DFT results

Cr2WV (F-43m, No. 216) was studied in DFT (r2SCAN), where its average volume per atom equals 13 Å³/atom.